Calculated properties

Formula & Symmetry & Functional & Remark & Elastic Debye temperature [K] \\
\hline
CaPbSSe & R3m & PBEsol & - & 263.8 \\
NbZr3C4 & Pmmm & PBEsol & - & 736.6 \\
TiCuB & Cmcm & HSE06 & - & 700.9 \\
ZnZr2Ti & P4/mmm & PBEsol & doubtful: it relaxed to a cell whose proportions differ from the given one's by over 8% & 298.4 \\